Calculated properties

Within DFT (r2SCAN), Ag3PSe4 (space group Pmn21, orthorhombic) (remark: signs depend on the cell's orientation) is found to have a piezoelectric strain coefficient (d15) of 1.2 pC/N, a piezoelectric strain coefficient (d24) of 12.2 pC/N, a piezoelectric strain coefficient (d31) of -1.0 pC/N, a piezoelectric strain coefficient (d32) of 7.9 pC/N and a piezoelectric strain coefficient (d33) of -10.4 pC/N.
Within DFT (r2SCAN), hexagonal K2GeF6 (space group P63mc, hexagonal) (remark: signs depend on the cell's orientation) is found to have a piezoelectric strain coefficient (d15) of 2.3 pC/N, a piezoelectric strain coefficient (d31) of 1.2 pC/N and a piezoelectric strain coefficient (d33) of 1.7 pC/N.
tetragonal spinel Mn2TiO4 was studied in r²SCAN+U and HSE06 (remark: signs depend on the cell's orientation), where its piezoelectric strain coefficient (d14) equals -0.2 pC/N.
Within DFT (r2SCAN), SrZnOTe (space group P63mc) (remark: signs depend on the cell's orientation) is found to have a piezoelectric strain coefficient (d15) of 15.4 pC/N, a piezoelectric strain coefficient (d31) of 1.5 pC/N and a piezoelectric strain coefficient (d33) of -0.2 pC/N.
Mg2HgTe3 (space group Cc, monoclinic) was studied in r²SCAN+rVV10 and r²SCAN (remark: signs depend on the cell's orientation), where its piezoelectric strain coefficient (d31) equals 2.0 pC/N, its piezoelectric strain coefficient (d32) equals 1.8 pC/N, its piezoelectric strain coefficient (d33) equals -3.6 pC/N and its piezoelectric strain coefficient (d35) equals 0.7 pC/N.
SnVO4 (space group I41md, tetragonal) was studied in r²SCAN+U and HSE06 (remark: signs depend on the cell's orientation), where its piezoelectric strain coefficient (d15) equals 20.4 pC/N, its piezoelectric strain coefficient (d31) equals 1.2 pC/N and its piezoelectric strain coefficient (d33) equals -3.6 pC/N.
NaNbS6 (space group Cc, monoclinic) was studied in DFT (r2SCAN) (remark: signs depend on the cell's orientation), where its piezoelectric strain coefficient (d11) equals -20.1 pC/N, its piezoelectric strain coefficient (d12) equals 10.9 pC/N, its piezoelectric strain coefficient (d13) equals 5.0 pC/N, its piezoelectric strain coefficient (d15) equals 14.3 pC/N, its piezoelectric strain coefficient (d24) equals -4.1 pC/N and its piezoelectric strain coefficient (d26) equals -0.2 pC/N.
Al2Se3 (space group Cc) was studied in DFT (r2SCAN) (remark: signs depend on the cell's orientation), where its piezoelectric strain coefficient (d31) equals -0.4 pC/N, its piezoelectric strain coefficient (d32) equals -1.9 pC/N, its piezoelectric strain coefficient (d33) equals -0.6 pC/N and its piezoelectric strain coefficient (d35) equals -3.9 pC/N.
KCa(CO3)F (space group P-6m2) was studied in DFT (r2SCAN) (remark: signs depend on the cell's orientation), where its piezoelectric strain coefficient (d22) equals -3.7 pC/N.
Ta3SBr7 (space group Cm, monoclinic) was studied in r²SCAN+rVV10 and r²SCAN (remark: signs depend on the cell's orientation), where its piezoelectric strain coefficient (d11) equals -1.2 pC/N, its piezoelectric strain coefficient (d12) equals 1.3 pC/N, its piezoelectric strain coefficient (d13) equals -0.4 pC/N, its piezoelectric strain coefficient (d15) equals -4.1 pC/N, its piezoelectric strain coefficient (d24) equals -6.2 pC/N and its piezoelectric strain coefficient (d26) equals 2.7 pC/N.